Calculated properties

hexagonal MoN in P6_3/mmc, [0001] axis strained uniaxially by +0.5%; HSE06 hybrid DFT; computed band gap E_g 0.00 eV; vs lab value: unstrained MoN (phase not stated): band gap 0 eV (a metal, no gap)
Rb4Li2BiSb in Amm2; r2SCAN meta-GGA; computed band gap E_g 0.97 eV
orthorhombic In3GaP2As2 in Amm2, shear strain of +1.12% between the [100] and [010] directions; GW (G₀W₀@HSE06); computed band gap E_g 0.97 eV
rhombohedral Na2SnTeO6 in R3, [0001] axis strained uniaxially by -2%; MGGAC; computed band gap E_g 3.77 eV
Zr3Nb2MoN6 in P3m1; vdW-DF2; computed band gap E_g 0.00 eV
hexagonal GaBr2I in P6_3/mmc; HSE06 hybrid DFT; computed band gap E_g 1.77 eV
orthorhombic BeSiN2 in Pna21, +0.8% biaxial strain in the (001) plane; HSE06 hybrid DFT; computed band gap E_g 6.53 eV
tetragonal Cr2Pt4NiPd in I4/mmm; r2SCAN+rVV10; computed band gap E_g 0.00 eV
trigonal SrBi2O6 in P-31m; PBE0; computed band gap E_g 3.48 eV; vs lab value: optical gap 2.0 eV (diffuse reflectance)
HgCd2SSe2 in P3m1, on the lattice of HgZn2SSe2; Hartree-Fock; computed band gap E_g 7.11 eV
tetragonal RbNaCdTe2 in I-4m2; HSE06 hybrid DFT; computed band gap E_g 1.85 eV
monoclinic La3As2 in C2/m; HSE06 hybrid DFT; computed band gap E_g 0.00 eV